First-principles data

magnesium boride Mg2B in P-3m1, #164, Ga_B, site fraction 1/18
functional: HSE
ΔE_sub: 1.96 eV

HfTaSSe3 in P3m1, F substituting for S, 1 in 4
functional: rVV10
ΔE_sub: -1.50 eV

Np in P4/nmm, #129, Zr_Np (site 2 of 2), site fraction 1/32
functional: MACE-MPA-0 (machine-learned potential)
ΔE_sub: 1.10 eV

TaW3S4Se4 in Pm, #6, Sb_W (site 3 of 3), site fraction 1/6
functional: optB88-vdW
remark: doubtful: it includes the strain energy of another functional's geometry
ΔE_sub: 4.90 eV

L12 VRh3, Hf_V, site fraction 1/8
functional: GGA-PBEsol
ΔE_sub: -1.28 eV

Mn-Pd-In compound Mn3Pd4In in I4/mmm, #139, Ga_In, site fraction 1/4
functional: SOGGA
remark: doubtful: it includes the strain energy of another functional's geometry
ΔE_sub: -0.36 eV

W in Pm-3n, Y substituting for W (14-fold site), 1 in 32
functional: GGA-PBEsol
remark: doubtful
ΔE_sub: 2.58 eV

GeBi2Sb2Te7 in P-3m1, #164, As_Te (next to 3 Sb), site fraction 1/21
functional: PET-OMAD-S (machine-learned potential)
remark: doubtful: it includes the strain energy of another functional's geometry
ΔE_sub: 0.45 eV

C14 Laves phase TaCo2, Mn_Co (site 1 of 2), site fraction 1/24
functional: HSE
remark: doubtful: the cells may be in different spin or electronic states, so their differences needn't come from the stated change
ΔE_sub: 0.40 eV

Cu-Zn compound Cu3Zn in Pm-3m, #221, Li_Cu, site fraction 1/24
functional: r²SCAN
ΔE_sub: -0.19 eV

Pd4CuIn3 in P4/mmm, Cd substituting for Pd (8-fold site), 1 in 16
functional: TM
remark: doubtful: it includes the strain energy of another functional's geometry
ΔE_sub: 1.71 eV

yttrium ruthenium oxide Y3RuO7 in C2221, #20, Zr_Y (6-fold site), site fraction 1/12
functional: MACE-MPA-0 (machine-learned potential)
remark: not the ground state
ΔE_sub: -0.36 eV

yttrium palladium arsenide YPdAs in P4/nmm, #129, P_As, site fraction 1/8
functional: GGA-PBEsol
ΔE_sub: -0.18 eV

cobalt platinum germanide CoPtGe4 in R-3m, #166, Ni_Pt, site fraction 1/4
functional: r2SCAN-L
remark: doubtful: it includes the strain energy of another functional's geometry
ΔE_sub: 0.48 eV

rock-salt GaN in Fm-3m, Ca substituting for Ga, 1 in 16
functional: GGA-PBEsol
ΔE_sub: -0.54 eV

stannite Cu2ZnSnS4, Rh_Zn, site fraction 1/4
functional: GGA-PBEsol
ΔE_sub: 1.84 eV

L12 TiAl3 in Pm-3m, #221, Cu_Ti, site fraction 1/8
functional: r²SCAN
ΔE_sub: 1.74 eV

Al6C3N2 in R-3m, #166, Si_C (4-fold site), site fraction 1/12
functional: PBEsol+D3(BJ)
remark: doubtful: it includes the strain energy of another functional's geometry
ΔE_sub: 4.26 eV

Ti-Au-Al compound TiAuAl in F-43m, #216, Pb_Al, site fraction 1/8
functional: HSE
remark: doubtful: it includes the strain energy of another functional's geometry
ΔE_sub: 1.63 eV

niobium palladium silicide Nb2PdSi2 in P4/mbm, #127, Hf_Nb, site fraction 1/12
functional: GGA-PBEsol
ΔE_sub: -0.55 eV

Mg-Ti-Sn compound MgTi2Sn in P4/mmm, #123, Pb_Mg, site fraction 1/8
functional: GGA-PBEsol
ΔE_sub: 0.32 eV

B2 TiCo in Pm-3m, #221, Pb_Co, site fraction 1/16
functional: PET-OMat-S (machine-learned potential)
ΔE_sub: 2.41 eV

AgIn2SbTe2 in Cm, #8, Zn_In, site fraction 1/12
functional: HSE
remark: doubtful: it includes the strain energy of another functional's geometry
ΔE_sub: 0.21 eV

In3Ga2P4As in I-4m2, #119, Sn_In (next to 2 As and 2 P), site fraction 1/9
functional: GGA-PBEsol
remark: doubtful: it relaxed to a cell whose proportions differ from the given one's by over 8%
ΔE_sub: 1.05 eV

Hf4SSe3Te4 in Pm, #6, Ta_Hf (site 3 of 4), site fraction 1/8
functional: r2SCAN+D3(BJ)
ΔE_sub: 2.27 eV

lutetium tantalum oxide LuTaO4 in C2/m, #12, S_O (next to 1 Lu and 2 Ta), site fraction 1/24
functional: LAK
remark: doubtful: it includes the strain energy of another functional's geometry
ΔE_sub: 4.21 eV

Zr2TiIn in P4/mmm, Ta substituting for Zr, 1 in 16
functional: LDA
remark: doubtful: it includes the strain energy of another functional's geometry
ΔE_sub: 0.63 eV

gamma-Ti3O5 in C2/c, Ru substituting for Ti (site 2 of 2), 1 in 12
functional: GAM
remark: doubtful: it includes the strain energy of another functional's geometry
ΔE_sub: 4.01 eV

indium aluminum nitride InAlN2 in R3m, #160, As_N (next to 1 Al and 3 In), site fraction 1/16
functional: r2SCAN+D3(BJ)-ATM
ΔE_sub: 4.07 eV

D022 TaAl3 in I4/mmm, Zr substituting for Ta, 1 in 9
functional: MACE-MPA-0 (machine-learned potential)
ΔE_sub: -0.38 eV

D019 Ni3Sn, Au_Sn, site fraction 1/6
functional: LDA
remark: doubtful: it includes the strain energy of another functional's geometry
ΔE_sub: 1.34 eV

Zr-Au-Sn compound Zr6AuSn in Pm-3, #200, Ga_Sn, site fraction 1/4
functional: r2SCAN+D3(BJ)
ΔE_sub: 0.33 eV